First-principles data

* In3Bi (space group P4/mmm): r2SCAN+rVV10 interband contribution to ε_2 at 0.5 eV 141, interband contribution to ε_2 at 0.75 eV 96, interband contribution to ε_2 at 1 eV 58, interband contribution to ε_2 at 1.25 eV 34, interband contribution to ε_2 at 1.5 eV 31, interband contribution to ε_2 at 2 eV 17
* BeCd3O4 (space group Pmn21): DFT-r2SCAN modulus of rigidity 30.9 GPa, Young's modulus E 85.8 GPa, Poisson's ratio 0.39, ρ 6.46 g/cm³, bulk modulus −V(∂P/∂V) 129 GPa, universal anisotropy 0.16
* Ru3VSc2 (space group Cmmm): DFT-r2SCAN unscreened Drude plasma energy 4.89 eV, smallest principal Drude plasma energy ħω_p 4.59 eV, lowest plasmon frequency 10.90 eV, total solar absorptance of an opaque surface 41 %, visible light transmission (VLT) through a 10 nm film 13 %, spectral width of the indefinite-permittivity range 0.00 eV
* YPt4Au8 (space group I4/mmm): DFT-r2SCAN Y 4d partial density of states at the Fermi level per eV per Y atom 0.21, Pt 5d partial density of states at the Fermi level per eV per Pt atom 0.52, Au 5d partial density of states at the Fermi level per eV per Au atom 0.13
* bismuth trifluoride (BiF3) (space group Imm2): r2SCAN+rVV10 Bi 6s electron count per atom (filled states) 1.8, normalized first moment of the occupied Bi 6s projected density of states about the VBM -6.79 eV, Bi 6p electron count per atom (filled states) 1.0, normalized first moment of the occupied Bi 6p projected density of states about the VBM -3.53 eV, F 2p electron count per atom (filled states) 5.6, normalized first moment of the occupied F 2p projected density of states about the VBM -2.31 eV
* Y4NiAg3 (space group P4/mmm): DFT-r2SCAN average Bader volume per Y atom 16.8 Å^3, average Bader volume per Ni atom 25.2 Å^3, average Bader volume per Ag atom 29.4 Å^3
* ZnCrHf2 (space group P4/mmm): DFT-r2SCAN density of states at the Fermi level 0.72 per eV per atom
* BiAgK2 (space group Cmcm): r2SCAN+rVV10 zz component of the K electric-field-gradient tensor in its principal axis system -0.91 ×10²¹ V/m², asymmetry parameter η of the K EFG tensor 0.64, K quadrupolar coupling constant C_Q (absolute value) 1.33 MHz, highest zero-field quadrupole resonance frequency of the K nuclei 0.709 MHz, zz component of the Ag electric-field-gradient tensor in its principal axis system -17.7 ×10²¹ V/m², asymmetry parameter η of the Ag EFG tensor 0.18
* NiSr2P2 (space group C2/m): DFT-r2SCAN (remark: metallic, and in good metals electrons carry most of the heat) B/G ratio 1.57, longitudinal sound velocity 5.23 km/s, shear sound velocity 3.07 km/s, average elastic wave velocity v_m 3.40 km/s, Debye temperature θ_D 359 K, theoretical minimum κ_L 0.80 W/(m K)
* Rh3Mn3MgP4 (space group P-6m2): DFT-r2SCAN volume 13.8 Å³ per atom
* In4Mn4Se5S5 (space group Cm): r2SCAN+rVV10 shifted to the HSE06 gap refractive index n_b at 589 nm 2.79, RI at 589 nm (along c) 2.79, refractive index at 589 nm normal to the bc plane 3.02
* BaGa2O3S (space group Imm2): DFT-r2SCAN 44 component of the elastic stiffness tensor in Voigt notation 35.5 GPa, 55 component of the elastic stiffness tensor in Voigt notation 39.3 GPa, 66 component of the elastic stiffness tensor in Voigt notation 25.6 GPa